DFT results

With DFT (r2SCAN), we obtain for Ir1 Mn2 Pt9 (space group No. 123) a log moment slope with log volume of 0.52 and a hydrostatic bulk modulus of 244 GPa.

Calculations on Ag1 Ba1 F8 Pb2 (space group No. 2) with r²SCAN shifted to the HSE06 gap yield a refractive index at 589 nm (at 36° from a) of 1.71, a refractive index at 589 nm (at 36° from c) of 1.79 and a refractive index at 589 nm (at 40° from b) of 1.87.

Experiment gives SrAl2 (orthorhombic, Imma) a density of 3.12 g/cm³. Calculations on MgCu2-type SrAl$_{2}$ (space group No. 227) with DFT (r2SCAN) yield a shear modulus of 40.5 GPa, a Young's modulus of 96.3 GPa, a Poisson ratio of 0.19, a density of 3.33 g/cm³, a hydrostatic bulk modulus of 51.8 GPa and a universal anisotropy index of 0.00.

Calculations on Cr1 O7 P2 (space group No. 5) with r²SCAN+U yield a states at the Fermi level per eV per atom of its element (Cr 3d) of 0.31, a states at the Fermi level per eV per atom of its element (P 3p) of 0.005 and a states at the Fermi level per eV per atom of its element (O 2p) of 0.049.

With hybrid DFT (HSE06), we obtain for MoICl3 (space group Cc) a theoretical band gap of 0.17 eV.

With DFT (r2SCAN), we obtain for EuNiAl4Si2 (space group P4/mmm) a mean Bader basin volume (Eu) of 18.9 Å³, a mean Bader basin volume (Ni) of 30.5 Å³, a mean Bader basin volume (Al) of 8.3 Å³ and a mean Bader basin volume (Si) of 27.3 Å³.

Calculations on Al1 Ni7 Si2 (space group No. 139) with DFT (r2SCAN) yield a field gradient Vzz (Al) of -0.50 ×10²¹ V/m², a field gradient's asymmetry (Al) of 0.00, a quadrupole coupling size (Al) of 1.77 MHz, a highest NQR line (Al) of 0.531 MHz, a field gradient Vzz (Si) of 0.39 ×10²¹ V/m² and a field gradient's asymmetry (Si) of 0.00.

Calculations on C2 Sc2 V1 (space group No. 15) with DFT (r2SCAN) yield an absorption of a small sphere in water (400 to 700 nm) of 13 μm²/μm³ and an absorption of a small sphere in water (700 to 1350 nm) of 9.4 μm²/μm³.

With DFT (r2SCAN), we obtain for Rh3 Sc2 Ti1 (space group No. 123) an absorption of a small sphere in water (400 to 700 nm) of 15 μm²/μm³ and an absorption of a small sphere in water (700 to 1350 nm) of 6.1 μm²/μm³.

Calculations on O8 Se2 Sr1 Zn1 (space group No. 148) with DFT (r2SCAN) yield an electrons per atom (filled shells, Zn 3d) of 9.9, a band centre from the valence band top (filled shells, Zn 3d) of -3.48 eV, an electrons per atom (filled shells, Se 4p) of 1.4, a band centre from the valence band top (filled shells, Se 4p) of -5.27 eV, an electrons per atom (filled shells, O 2p) of 4.9 and a band centre from the valence band top (filled shells, O 2p) of -2.20 eV.

Calculations on Pd2RhSb (space group P4/mmm) with hybrid DFT (HSE06) yield a theoretical band gap of 0.00 eV.

Calculations on Al1 Cu2 Mg1 S4 (space group No. 121) with DFT (r2SCAN) yield a permittivity at 633 nm (ε1) of 3.3 and a permittivity at 633 nm (ε2) of 1.4.

With DFT (r2SCAN), we obtain for SrCa2GaO (space group P4/mmm) a resistivity times mean free path along worst axis of 93.1 ×10⁻¹⁶ Ω m².

Calculations on Al5 Ba2 Ga1 Sr3 (space group No. 187) with DFT (r2SCAN) yield a mean Bader charge (Ba) of 1.02 e, a mean Bader charge (Sr) of 1.24 e, a mean Bader charge (Ga) of -2.05 e and a mean Bader charge (Al) of -0.74 e.

Calculations on Ni5 Y2 Zn12 (space group No. 166) with DFT (r2SCAN) yield an interband ε2 (0.5 eV) of 123, an interband ε2 (0.75 eV) of 75, an interband ε2 (1 eV) of 47, an interband ε2 (1.25 eV) of 31, an interband ε2 (1.5 eV) of 22 and an interband ε2 (2 eV) of 14.

Calculations on Au1 Ba3 Rh1 (space group No. 11) with DFT (r2SCAN) yield a mean Bader basin volume (Ba) of 35.0 Å³, a mean Bader basin volume (Rh) of 31.4 Å³ and a mean Bader basin volume (Au) of 47.3 Å³.